Computed values

Q: What does r2SCAN give for a Pb substitutional on In (Pb_In) in Cu₆InO₈ in Fm3̄m (1/4 substitution)?
A: The density of states within about 0.4 eV of the Fermi level is 0.429 states/eV per atom.

Q: What does HSE06 give for a Pb substitutional on Ge (Pb_Ge) (site 1 of 3) in HfCo₆Ge₄Si₂ in P312 (1/12 substitution) (remark: doubtful: the cells may differ in a second way, such as a distortion that only some of them made, so their differences needn't come from the stated change)?
A: The density of states within about 0.4 eV of the Fermi level is 0.305 states/eV per atom.

Task: estimate the TM result for Mo₃CAs in Cmcm.
Answer: density of states within about 0.4 eV of the Fermi level 0.730 states/eV per atom

Task: estimate the r2SCAN result for neutral Cu on the Ni site (Cu_Ni) in CoNiCu₂ in R3m (supercell size: 36 atoms).
Answer: density of states within about 0.4 eV of the Fermi level 0.685 states/eV per atom, spin polarisation near the Fermi level -58.91 %, net spin moment of the cell 20.74 μB and largest spin moment on one atom 1.899 μB

Q: What does HSE06 give for a vanadium substitutional on Sn in Ti₃Sn in Pm3̄m (1/8 substitution)?
A: The density of states within about 0.4 eV of the Fermi level is 0.842 states/eV per atom.

Task: estimate the r2SCAN+rVV10 result for an Al substitutional on Ni (Al_Ni) in Ru₂NiB₂ in P4/mbm (1/8 substitution).
Answer: density of states within about 0.4 eV of the Fermi level 0.613 states/eV per atom

Q: What does rev-vdW-DF2 give for neutral Sb on the Hf site (Sb_Hf) in HfSbSe₄ in C2/m (supercell size: 36 atoms)?
A: The density of states within about 0.4 eV of the Fermi level is 0.358 states/eV per atom.

Task: estimate the r2SCAN result for a P substitutional on Se (P_Se) in Pt₂AgSe₄ in I4₁/amd (1/16 substitution).
Answer: density of states within about 0.4 eV of the Fermi level 0.417 states/eV per atom